First-principles data

According to r²SCAN+D3(BJ), TiP-type hafnium phosphide [P63/mmc, hexagonal] has a cell volume per atom of 17.7 Å^3/atom.
At the PBE+D3 level, substitutional gallium on the tin site in orthorhombic CdZnSnO4 [Pmma, orthorhombic] (1 of 4 replaced) (remark: doubtful: it includes the strain energy of another functional's geometry) shows a substitutional energy of 0.87 eV.
According to rev-vdW-DF2, hexagonal Ag2Cr3S6Te [P-62m, hexagonal] has a calculated band gap of 0.00 eV.
According to r2SCAN, a (100)-oriented surface of tetragonal YCuAs2 [P4/nmm, tetragonal] (thickness t = 3.9 Å) has a density of states within about 0.2 eV of the Fermi energy of 0.242 states/eV per atom.